When an F atom (bonded to Cl; F-Cl 1.65 Å) of intact adsorbed ClF3 on amorphous HfO2 surface with F at an areal density of 6.7 atoms/nm² (coverage 0.84 × 10¹⁴ cm⁻²) is calculated with r²SCAN+rVV10 (remark: one small patch, and a learned potential made the glass; the surface is metastable, as it has a lower form; partly dissociated, with a bond stretched by over 18%; at best metastable, as a reacted form is lower), the height along the surface normal, measured from the adsorbate-free slab's topmost heavy atom is -0.1 Å.
We ran HSE06 on HSE06+D3(BJ) geometries on an added Cl atom (bonded to 3 Mo at 2.47 to 2.75 Å; 1.4 Å into the monolayer MoS2 from the interface) at Cl on S's site with added H (charge +1; spin moment 1 μB; 0.6 Å into the monolayer MoS2 from the interface) in a stack of amorphous HfO2 on monolayer MoS2 (remark: one small model of the interface) and found that its ground-state intrinsic atomic orbital (IAO) charge on the chlorine atom is -0.19 e.
We ran r²SCAN on polar orthorhombic (Pca21) HfO2 with Ti on 6.25% of the cation sites (epitaxial constraint: polar phase (111), biaxial strain -2%, orientation of lowest energy for this phase, 1 SQS, Hf30Ti2O64) (remark: not checked against measurements) and found that its ΔE relative to the polar Pca2_1 film is -0.4 meV per formula unit.
We ran DD-r²SCAN on C on N's site next to C on N's site in beta-Si3N4 (space group P63/m) (in its lowest form at each charge) (remark: the pair may not be bound; its two charges lie on unlike sites or axes; not checked against measurements) and found that its E(−2/0) - E_VBM is 3.90 eV, its pressure coefficient of the energy separation from the VBM up to the (0/-2) level is 11 meV/GPa and its pressure coefficient of EC − ε(0/-2) is 3 meV/GPa.
When polar orthorhombic (Pca21) Hf0.5Zr0.5O2 with Ga on 6.25% of the cation sites and P on 6.25% of the cation sites (stress-free, one quasi-random Hf14Zr14Ga2P2O64 cell) is calculated with GGA-PBEsol (remark: not checked against measurements), the cell length a is 5.259 Å, the b-axis lattice parameter is 5.012 Å and the unit-cell parameter c is 5.073 Å.
When an O atom (bonded to 1 In and 3 Zn; 3.27 Å from the defect) at an O vacancy (charge +2; the missing O was bonded to 1 In and 3 Zn; nearest metals Zn at 2.2 Å, In at 2.3 Å, Zn at 2.3 Å, Zn at 2.9 Å and Zn at 3.7 Å) in amorphous mixed oxide of indium, gallium and zinc in the atomic proportions 5:1:6 is calculated with HSE06 on r²SCAN geometries (remark: such values missed their lab check; a learned potential made the glass; includes a lasting rearrangement of the glass), the ¹⁷O QCC (C_Q) is -2.39 MHz.
We ran binary-encounter-Bethe (BEB) theory on G0W0 levels//ωB97X-D3(BJ) on gaseous RuH2 (name: ruthenium dihydride) (remark: not checked against measurements) and found that its peak electron-impact total ionization cross section (TICS) is 8.46 Å² and its electron ionization (EI) cross-section peak energy is 66 eV.
When the reaction CH3CH2I* → CH2CH2I* + H* on Ru(0001) precovered with 4.9 C2H5 per nm² (1.02 nm² cell) is calculated with optB88-vdW//rev-vdW-DF2 (remark: the same calculation in rev-vdW-DF2 missed its lab check on clean surfaces' barriers; the layer has a lower arrangement that the search missed; the barrier may be too high, as the path starts above the reactants' lowest state; the search may have missed a lower arrangement of the layer; any barrier to entering the layer is left out), the transition-state energy referenced to the vapor-phase reactant is 0.22 eV.
When CoH(PF3)4* dissociation to Co(PF3)4* and H* on the Co/Si-terminated CoSi(100) surface at a preadsorbed PF3 coverage of 2.6 nm⁻² (supercell area of 1.56 nm²) is calculated with r²SCAN+rVV10//rev-vdW-DF2 (remark: the same calculation in rev-vdW-DF2 missed its lab check on clean surfaces' barriers; the slab's lower magnetic state isn't used; the clean surface's value is doubtful), the coverage-induced shift of the transition-state energy from its clean-surface value, both relative to the gas phase is 0.18 eV.
We ran B2GP-PLYP-D3(BJ)//ωB97X-D3(BJ) on the gas-phase ion-pair formation e⁻ + SbH2(OSiMe3) → SbH(OSiMe3)⁺ + H⁻ + e⁻ (remark: not checked against measurements) and found that its minimum energy thermochemically required for the reaction at 0 K is 9.58 eV.
We ran HSE06 on Fe_i in the interfacial region of Si4O5N2 on Si(001) (0.2 Å into the Si from interface 2, bonded to 1 N + 4 Si at charge +2, bonded to 1 N + 5 Si at charge -1) (remark: one site in one model; one charge is only metastable; includes a wider rearrangement of the stack; not converged with the cell's size; includes rebonding) and found that its vertical (Franck–Condon) transition level from charge state +2 to +1, above EV of Si is 0.66 eV, its relaxation energy after the vertical transition from charge +2 to +1 is 1.69 eV and its mass-weighted atomic displacement on charge capture or emission, ΔQ (+2/+1) is 20.2 amu^½ Å.
When interstitial Cu in alpha-Al2O3 (space group R-3c) (net spin 1 μB at charge 0 and 0 μB at charge -1, in a metastable form at charge 0) is calculated with r²SCAN (remark: one charge is never the lowest (negative U); one vibration describes it poorly; from an extrapolated curve; such barriers missed their lab check, and real ones can be far lower), the ΔEb for electron capture, q = 0 (classical, from potential energy curves along the configuration coordinate) is 0.05 eV, the activation barrier for capture of an electron at charge 0, Marcus model is 0.05 eV and the Marcus activation energy for hole capture by the defect in charge state -1 is 1.79 eV.
We ran RPBE on r²SCAN geometries on the oxygen recoil atom in InGaZnO4 (layered, Ga/Zn-ordered, axes b < a < c, PKA bonded to 1 Ga and 3 In, 182-atom supercell, 0 K, recoil ~3° off [010], 43° from the closest bond direction, impact parameter 0.2 Å to the O atom 3.3 Å ahead, single trajectory, recoil energy 15.7 eV) (remark: not checked against measurements; may be off, as a trajectory didn't conserve energy well; may depend on the k-points and the cell's size) and found that its highest potential energy of any trajectory frame, referenced to the ideal crystal is 11.70 eV.
When thermal ALD of cobalt films on Co(0001) from Co(CH2CHCH2)(CO)3, with CH3CH2OH as the second reactant (doses: 10 Pa for 2 s then 100 Pa for 10 s, with 5 s purges) is calculated with a mean-field microkinetic model on r²SCAN+rVV10//rev-vdW-DF2 (worse than guessing on published processes) (remark: this model missed its lab check; the model has no sink for the precursor's carbon, so any that stays limits growth; saturation is unsure, as dense layers rebuild the surface; unlimited, CVD-like growth from an endless supply of gas, with solid C favoured; the precursor alone deposits more if its residues can form a compound), the net number of Co atoms deposited per unit area per cycle at 300 °C is 7.7 atoms/nm² and the net number of Co atoms deposited per unit area per cycle at 400 °C is 18 atoms/nm².
When the etch step (*Si)(*SiH)2SiCl + HF(g) → (*Si)(*SiH)SiClF + *SiH2 (HF breaking the Si-Si chain bond) on Si(110), with one H on each top Si atom (1.25 nm² cell) is calculated with transition-state theory on HSE06-D3(BJ)//r²SCAN+rVV10 with a ωB97M-V cluster correction (remark: r2SCAN+rVV10 missed its lab check on barriers), the log10 of the forward rate per vacant site (s⁻¹) from the gas at a reactant partial pressure of 1 Torr and 25 °C is -31.9, the log10 of the forward rate per vacant site (s⁻¹) from the gas at a reactant partial pressure of 1 Torr and 250 °C is -17.0, the log10 of the forward rate per vacant site (s⁻¹) from the gas at a reactant partial pressure of 1 Torr and 600 °C is -8.9, the base-10 logarithm of the first-order rate constant in s⁻¹ for reaction of the adsorbed reactant at 25 °C is -25.8 and the base-10 logarithm of the first-order rate constant in s⁻¹ for reaction of the adsorbed reactant at 250 °C is -9.7.
When the phosphorus recoil atom in InP (space group No. 216) (one 15.7 eV recoil event along [-0.08 -1 -0.75] in a 144-atom cell at 0 K, 4-fold coordinated by In, launched 33° from the vector to a bonded neighbour, initial line of flight passing 0.7 Å from the P atom 4.1 Å ahead) is calculated with r²SCAN molecular dynamics, the potential energy increase ΔU with respect to the ideal lattice after 39.76 fs is 7.24 eV, the potential energy increase ΔU with respect to the ideal lattice after 57.42 fs is 9.72 eV, the potential energy increase ΔU with respect to the ideal lattice after 87.62 fs is 8.53 eV, the potential energy increase ΔU with respect to the ideal lattice after 131.04 fs is 11.21 eV, the potential energy increase ΔU with respect to the ideal lattice after 193.65 fs is 12.15 eV and the potential energy increase ΔU with respect to the ideal lattice after 292.79 fs is 10.65 eV.
When an O atom (bonded to 2 Ga and 1 Zn at 1.85 to 1.96 Å) in amorphous Ga-Zn oxide (Ga:Zn = 2:1) (defect-free, quenched sample 7) is calculated with r²SCAN with semicore states (remark: such values missed their lab check; a learned potential made the glass), the ¹⁷O QCC (C_Q) is 5.86 MHz.
When Na/Sc co-doped zinc-blende ZnO (25% Na and 25% Sc, as fractions of cation sites) (cell and ions relaxed to zero stress, single Zn24Na12Sc12O48 SQS cell) is calculated with r²SCAN+rVV10, the effective coordination number of oxygen is 3.6 and the mean bond length around O is 2.004 Å.
We ran r²SCAN+rVV10 + harmonic transition-state theory on rescaled rev-vdW-DF2 geometries and vibrations on inward diffusion of O at the Si/Ti-terminated Ti5Si3(0001) surface (the most weakly bound atom of an adsorbed layer of 4.2 O atoms/nm² (2 per cell), with the others left on the surface, from its most stable site up to 2.15 Å deep to that 2.15 to 4.3 Å deep) (remark: not checked against measurements; the slab may have a lower magnetic state) and found that its log₁₀[k(200 °C)/s⁻¹] is -11.5, its log₁₀[k(300 °C)/s⁻¹] is -7.2 and its log₁₀[k(400 °C)/s⁻¹] is -4.2.
We ran DD-PBE0 on r²SCAN geometries on an extra Zr atom in amorphous Si3N4 (charge +4, Fermi level at mid-gap, mean over cells' lowest sites) (remark: not checked against measurements; a learned potential made the glass; the guest binds to a flaw of the glass in some cells) and found that its solution energy with a gas-phase Zr atom as reference is -3.66 eV.
When an I atom (in a molecule with no bond to the surface; bonded to Si; one of 4 alike) of intact adsorbed SiI4 on amorphous SiO2 with 4.1 OH per nm² (coverage 0.69 per nm²) is calculated with PBEsol ΔSCF on r²SCAN+rVV10 geometries (remark: not checked against measurements; one small patch, and a learned potential made the glass; the surface is metastable, as it has a lower form), the I 3d5/2 binding energy shift relative to I bonded to Si in gas-phase SiI4 is -0.70 eV.
When gaseous V(iPr)Cl3 (name: trichloro(isopropyl)vanadium) is calculated with binary-encounter-Bethe (BEB) theory on G0W0 levels//ωB97X-D3(BJ) (remark: not checked against measurements), the total electron-impact ionization cross section Q_ion(10 eV) is 0.0280 Å², the total electron-impact ionization cross section Q_ion(12 eV) is 0.361 Å², the total electron-impact ionization cross section Q_ion(15 eV) is 2.94 Å², the total electron-impact ionization cross section Q_ion(20 eV) is 8.24 Å², the total electron-impact ionization cross section Q_ion(30 eV) is 15.5 Å² and the total electron-impact ionization cross section Q_ion(50 eV) is 21.3 Å².
When the reaction NiCp(NO)* → Ni(cyclo[CCHCHCHCH])(NO)* + H* on Al/Ni-terminated NiAl(110) precovered with 3.0 (Cp) per nm² (supercell area of 1.64 nm²) is calculated with rev-vdW-DF2, the breaking C-H bond distance at the TS is 1.72 Å, the rigid-slab imaginary frequency at the first-order saddle point, given as a positive number is 871 cm-1, the net Bader charge of the adsorbate at the transition state is -2.32 e and the E_ZPE(TS) − E_ZPE(IS) is -0.22 eV.
We ran r²SCAN on a complex of B on the Si site and Mg on the Si site in 4H-SiC (4H polytype, charge -1, C1 symmetry, local vibrational mode: the highest of 3, mostly of atoms other than the defect's B, in a phonon gap) (remark: the ground state's spin is unsure) and found that its higher of the kinetic energy distribution (KED) fractions for the 2 carbon atoms 1.76 Å from the defect's boron is 0.38, its fraction of the mode's kinetic energy on a C atom 1.76 Å from the defect's B atom (smaller fraction of 2 such atoms) is 0.16, its fraction of the mode's kinetic energy localized on the defect's B atom is 0.09 and its kinetic energy fraction of the mode localized on a C neighbor at 1.78 Å from the defect B is 0.04.